compound, system, functional, remark, result
"polar orthorhombic (Pca21) HfO2 with Ce on 12.5% of the cation sites, with the dopants clustered on neighbouring sites", "stress-free, Hf28Ce4O64 cell, single domain, axis 1 the long one and 3 along the polarization as counted from fluorite", DFT-LDA, not checked against measurements, piezoelectric constant e33 -1.60 C/m²; piezoelectric constant e31 -1.07 C/m²; piezoelectric constant e32 -1.29 C/m²; piezoelectric constant e15 -0.07 C/m²; piezoelectric constant e24 0.71 C/m²
wurtzite AlN doped with 8.33% Lu on the cation sites, "zero stress, single Al₄₄Lu₄N₄₈ SQS, monodomain state", r2SCAN+rVV10, not checked against measurements, "piezoelectric constant e33 1.71 C/m²; piezoelectric constant e31 -0.65 C/m²; piezoelectric constant e15 -0.31 C/m²; piezoelectric constant e31,f of a clamped film -1.25 C/m²"
"non-centrosymmetric orthorhombic HfO₂ (Pca2_1) with a cation-site Al fraction of 12.5%, a compensating O-site vacancy fraction of 3.12% and dopant clustering on adjacent sites", "unstressed Hf₂₈Al₄O₆₂ supercell, single-domain, long axis labelled 1, positive 3 along the polarization relative to the fluorite parent phase", HSE06 hybrid DFT, not checked against measurements, piezoelectric constant e33 -1.44 C/m²; piezoelectric constant e31 -1.76 C/m²; piezoelectric constant e32 -1.04 C/m²; piezoelectric constant e15 -0.30 C/m²; piezoelectric constant e24 0.39 C/m²
wurtzite AlN doped with 16.7% Sc on the cation sites, "(0001)-oriented film at -1% biaxial strain, single Al₄₀Sc₈N₄₈ special quasirandom structure, monodomain", r2SCAN meta-GGA, not checked against measurements, "piezoelectric constant e33 1.66 C/m²; piezoelectric constant e31 -0.70 C/m²; piezoelectric constant e15 -0.34 C/m²; piezoelectric constant e31,f of a clamped film -1.36 C/m²"
"HfO₂, polar orthorhombic Pca21 structure, O sublattice 3.12% vacant with no charge compensation", "unstressed Hf₃₂O₆₂ supercell, single-domain, long axis labelled 1, positive 3 along the polarization relative to the fluorite parent phase", r2SCAN meta-GGA, not checked against measurements, piezoelectric constant e33 -1.49 C/m²; piezoelectric constant e31 -1.62 C/m²; piezoelectric constant e32 -1.40 C/m²; piezoelectric constant e15 -0.24 C/m²; piezoelectric constant e24 0.64 C/m²
polar o-Hf₀.₅Zr₀.₅O₂ with 6.25% of the cations replaced by Ce, "(111)-oriented film, ε = +1% (biaxial), one Hf₁₅Zr₁₅Ce₂O₆₄ special quasirandom structure, monodomain, x1 along the long cell axis, x3 along P referenced to fluorite", DFT (PBEsol), not checked against measurements, piezoelectric constant e33 -1.38 C/m²; piezoelectric constant e31 -1.79 C/m²; piezoelectric constant e32 -1.61 C/m²; piezoelectric constant e15 -0.26 C/m²; piezoelectric constant e24 0.73 C/m²
"wurtzite AlN alloyed with Zn and Si at 8.33% and 8.33% of the cation sites, respectively", "(0001)-oriented film at +2% biaxial strain, single Al₄₀Zn₄Si₄N₄₈ special quasirandom structure, monodomain", DFT-LDA, not checked against measurements, "piezoelectric constant e33 1.97 C/m²; piezoelectric constant e31 -0.52 C/m²; piezoelectric constant e15 -0.23 C/m²; piezoelectric constant e31,f of a clamped film -1.22 C/m²"
wurtzite Al0.75Sc0.25N with La on 8.33% of the cation sites, "(0001) film at +2% biaxial strain, one quasi-random Al32Sc12La4N48 cell, single domain", DFT (PBEsol), not checked against measurements, "piezoelectric constant e33 3.01 C/m²; piezoelectric constant e31 -0.66 C/m²; piezoelectric constant e15 -0.31 C/m²; piezoelectric constant e31,f of a clamped film -2.67 C/m²"
polar orthorhombic Hf₀.₅Zr₀.₅O₂ (space group 29) with cation-site Ga at 6.25% and compensating O vacancies on 1.56% of the O sublattice, "(111)-oriented film, ε = 0% (biaxial), one Hf₁₅Zr₁₅Ga₂O₆₃ special quasirandom structure, monodomain, x1 along the long cell axis, x3 along P referenced to fluorite", DFT-LDA, not checked against measurements, piezoelectric constant e33 -1.29 C/m²; piezoelectric constant e31 -0.76 C/m²; piezoelectric constant e32 -1.42 C/m²; piezoelectric constant e15 -0.11 C/m²; piezoelectric constant e24 0.99 C/m²
polar orthorhombic (Pca21) ZrO2 with N on 3.12% of the anion sites and compensating vacancies on 1.56% of the O sites, "(001) film at -2% biaxial strain, Zr32O61N2 cell, single domain, axis 1 the long one and 3 along the polarization as counted from fluorite", r2SCAN+rVV10, not checked against measurements; functionals disagree widely, piezoelectric constant e33 -0.61 C/m²
"wurtzite AlN alloyed with Be and Ti at 8.33% and 8.33% of the cation sites, respectively", "zero stress, single Al₄₀Be₄Ti₄N₄₈ SQS, monodomain state", r2SCAN+rVV10, not checked against measurements, "piezoelectric constant e33 1.76 C/m²; piezoelectric constant e31 -0.52 C/m²; piezoelectric constant e15 -0.21 C/m²; piezoelectric constant e31,f of a clamped film -1.15 C/m²"
polar orthorhombic Hf₀.₅Zr₀.₅O₂ (space group 29) with cation-site Zn at 3.12% and compensating O vacancies on 1.56% of the O sublattice, "(001)-oriented film, ε = -2% (biaxial), one Zr₁₆Hf₁₅ZnO₆₃ special quasirandom structure, monodomain, x1 along the long cell axis, x3 along P referenced to fluorite", DFT (PBEsol), not checked against measurements, piezoelectric constant e33 -0.73 C/m²; piezoelectric constant e31 -0.78 C/m²; piezoelectric constant e32 -1.77 C/m²; piezoelectric constant e15 -0.04 C/m²; piezoelectric constant e24 0.83 C/m²
polar orthorhombic (Pca21) Hf0.5Zr0.5O2, "(011) film at -3% biaxial strain, one quasi-random Hf16Zr16O64 cell, single domain, axis 1 the long one and 3 along the polarization as counted from fluorite", r2SCAN+rVV10, not checked against measurements, piezoelectric constant e33 -1.84 C/m²; piezoelectric constant e31 -0.80 C/m²; piezoelectric constant e32 -1.44 C/m²; piezoelectric constant e15 0.05 C/m²; piezoelectric constant e24 0.98 C/m²
polar Pca2₁ Hf₀.₅Zr₀.₅O₂ with cation-site V and anion-site N fractions of 6.25% and 3.12% respectively, "fully relaxed, one Hf₁₅Zr₁₅V₂O₆₂N₂ special quasirandom structure (SQS), single-domain, x_1 along the long axis and x_3 along P, with P referenced to fluorite", DFT-LDA, not checked against measurements; functionals disagree widely, piezoelectric constant e33 -3.21 C/m²
Pca2₁ ZrO₂ with Zn on 3.12% and W on 3.12% of the cation sites, "fully relaxed, one Zr₃₀ZnWO₆₄ special quasirandom structure (SQS), single-domain, x_1 along the long axis and x_3 along P, with P referenced to fluorite", r2SCAN+rVV10, not checked against measurements, piezoelectric constant e33 -1.81 C/m²; piezoelectric constant e31 -2.23 C/m²; piezoelectric constant e32 -2.08 C/m²; piezoelectric constant e15 -0.31 C/m²; piezoelectric constant e24 0.70 C/m²
Pca2₁ ZrO₂, "stress-free, single domain, axis 1 the long one and 3 along the polarization as counted from fluorite", DFT (PBEsol), not checked against measurements, piezoelectric constant e33 -1.56 C/m²; piezoelectric constant e31 -1.57 C/m²; piezoelectric constant e32 -1.80 C/m²; piezoelectric constant e15 -0.26 C/m²; piezoelectric constant e24 0.78 C/m²
polar orthorhombic Hf₀.₅Zr₀.₅O₂ (space group 29) with cation-site Sc at 6.25% and compensating O vacancies on 1.56% of the O sublattice, "(111)-oriented film, ε = +1% (biaxial), one Hf₁₅Zr₁₅Sc₂O₆₃ special quasirandom structure, monodomain, x1 along the long cell axis, x3 along P referenced to fluorite", DFT-LDA, not checked against measurements, piezoelectric constant e33 -1.22 C/m²; piezoelectric constant e31 -1.15 C/m²; piezoelectric constant e32 -1.40 C/m²; piezoelectric constant e15 -0.15 C/m²; piezoelectric constant e24 0.77 C/m²
wurtzite AlN with Be on 4.17% of the cation sites and Zr on 4.17% of the cation sites, "stress-free, one quasi-random Al44Be2Zr2N48 cell, single domain", r2SCAN meta-GGA, not checked against measurements, "piezoelectric constant e33 1.61 C/m²; piezoelectric constant e31 -0.57 C/m²; piezoelectric constant e15 -0.28 C/m²; piezoelectric constant e31,f of a clamped film -1.08 C/m²"
polar orthorhombic (Pca21) Hf0.5Zr0.5O2 with W on 12.5% of the cation sites and compensating vacancies on 6.25% of the cation sites, "stress-free, one quasi-random Zr14Hf12W4O64 cell, single domain, axis 1 the long one and 3 along the polarization as counted from fluorite", r2SCAN+rVV10, not checked against measurements; the polar phase is strongly distorted; functionals disagree widely, piezoelectric constant e33 -1.09 C/m²
wurtzite GaN doped with 8.33% La on the cation sites, "zero stress, single Ga₄₄La₄N₄₈ SQS, monodomain state", r2SCAN+rVV10, not checked against measurements, "piezoelectric constant e33 0.92 C/m²; piezoelectric constant e31 -0.48 C/m²; piezoelectric constant e15 -0.38 C/m²; piezoelectric constant e31,f of a clamped film -0.77 C/m²"
"wurtzite AlN alloyed with Mg and Si at 8.33% and 8.33% of the cation sites, respectively", "(0001)-oriented film at 0% biaxial strain, single Al₄₀Mg₄Si₄N₄₈ special quasirandom structure, monodomain", r2SCAN meta-GGA, not checked against measurements, "piezoelectric constant e33 1.44 C/m²; piezoelectric constant e31 -0.57 C/m²; piezoelectric constant e15 -0.30 C/m²; piezoelectric constant e31,f of a clamped film -0.98 C/m²"
"polar orthorhombic (Pca21) ZrO2 with Si on 12.5% of the cation sites, with the dopants filling adjacent cation planes in turn, normal to the polar phase's a axis", "stress-free, Zr28Si4O64 cell, single domain, axis 1 the long one and 3 along the polarization as counted from fluorite", r2SCAN+rVV10, not checked against measurements; functionals disagree widely, piezoelectric constant e33 -1.54 C/m²
wurtzite ZnO with Be on 41.7% of the cation sites, "stress-free, one quasi-random Zn28Be20O48 cell, single domain", DFT-LDA, not checked against measurements, "piezoelectric constant e33 0.92 C/m²; piezoelectric constant e31 -0.56 C/m²; piezoelectric constant e15 -0.40 C/m²; piezoelectric constant e31,f of a clamped film -0.94 C/m²"
polar orthorhombic Hf₀.₅Zr₀.₅O₂ (space group 29) with cation-site Y at 18.8% and compensating O vacancies on 4.69% of the O sublattice, "fully relaxed, one Hf₁₃Zr₁₃Y₆O₆₁ special quasirandom structure (SQS), single-domain, x_1 along the long axis and x_3 along P, with P referenced to fluorite", DFT-LDA, not checked against measurements; the polar phase is strongly distorted; a more distorted form of the stress-free polar phase is lower; functionals disagree widely, piezoelectric constant e33 -0.09 C/m²
"wurtzite GaN alloyed with Li and Nb at 8.33% and 8.33% of the cation sites, respectively", "zero stress, single Ga₄₀Li₄Nb₄N₄₈ SQS, monodomain state", HSE06 hybrid DFT, not checked against measurements, "piezoelectric constant e33 0.72 C/m²; piezoelectric constant e31 -0.40 C/m²; piezoelectric constant e15 -0.20 C/m²; piezoelectric constant e31,f of a clamped film -0.63 C/m²"
wurtzite GaN doped with 50% Gd on the cation sites, "zero stress, single Ga₂₄Gd₂₄N₄₈ SQS, monodomain state", DFT (PBEsol), not checked against measurements, "piezoelectric constant e33 2.23 C/m²; piezoelectric constant e31 -0.62 C/m²; piezoelectric constant e15 -0.19 C/m²; piezoelectric constant e31,f of a clamped film -2.12 C/m²"
wurtzite GaN doped with 33.3% Gd on the cation sites, "(0001)-oriented film at +3% biaxial strain, single Ga₃₂Gd₁₆N₄₈ special quasirandom structure, monodomain", DFT (PBEsol), not checked against measurements, "piezoelectric constant e33 2.12 C/m²; piezoelectric constant e31 -0.46 C/m²; piezoelectric constant e15 -0.16 C/m²; piezoelectric constant e31,f of a clamped film -1.54 C/m²"
"La,Ge-codoped polar orthorhombic (Pca2_1) Hf₀.₅Zr₀.₅O₂ with La on 6.25% and Ge on 3.12% of the cation sites and compensating vacancies on 1.56% of the O sites", "fully relaxed, one Zr₁₅Hf₁₄La₂GeO₆₃ special quasirandom structure (SQS), single-domain, x_1 along the long axis and x_3 along P, with P referenced to fluorite", DFT (PBEsol), not checked against measurements, piezoelectric constant e33 -1.16 C/m²; piezoelectric constant e31 -1.13 C/m²; piezoelectric constant e32 -1.23 C/m²; piezoelectric constant e15 -0.09 C/m²; piezoelectric constant e24 0.77 C/m²
polar orthorhombic Hf₀.₅Zr₀.₅O₂ (space group 29) with cation-site Ca at 6.25% and compensating O vacancies on 3.12% of the O sublattice, "(001)-oriented film, ε = -2% (biaxial), one Hf₁₅Zr₁₅Ca₂O₆₂ special quasirandom structure, monodomain, x1 along the long cell axis, x3 along P referenced to fluorite", r2SCAN+rVV10, not checked against measurements, piezoelectric constant e33 -0.68 C/m²; piezoelectric constant e31 0.01 C/m²; piezoelectric constant e32 -1.79 C/m²; piezoelectric constant e15 0.10 C/m²; piezoelectric constant e24 0.72 C/m²
polar Pca2₁ Hf₀.₅Zr₀.₅O₂ with cation-site V and anion-site N fractions of 12.5% and 6.25% respectively, "fully relaxed, one Hf₁₄Zr₁₄V₄O₆₀N₄ special quasirandom structure (SQS), single-domain, x_1 along the long axis and x_3 along P, with P referenced to fluorite", DFT-LDA, not checked against measurements, piezoelectric constant e33 -2.13 C/m²; piezoelectric constant e31 -2.73 C/m²; piezoelectric constant e32 -2.19 C/m²; piezoelectric constant e15 -0.44 C/m²; piezoelectric constant e24 0.78 C/m²
"wurtzite GaN alloyed with Be and Ti at 12.5% and 12.5% of the cation sites, respectively", "zero stress, single Ga₃₆Be₆Ti₆N₄₈ SQS, monodomain state", r2SCAN+rVV10, not checked against measurements, "piezoelectric constant e33 1.06 C/m²; piezoelectric constant e31 -0.38 C/m²; piezoelectric constant e15 -0.19 C/m²; piezoelectric constant e31,f of a clamped film -0.74 C/m²"
polar o-ZrO₂ with 12.5% of the cations replaced by Ti, "(001)-oriented film, ε = -2% (biaxial), one Zr₂₈Ti₄O₆₄ special quasirandom structure, monodomain, x1 along the long cell axis, x3 along P referenced to fluorite", r2SCAN+rVV10, not checked against measurements, piezoelectric constant e33 -1.15 C/m²; piezoelectric constant e31 -1.68 C/m²; piezoelectric constant e32 -2.49 C/m²; piezoelectric constant e15 -0.23 C/m²; piezoelectric constant e24 0.95 C/m²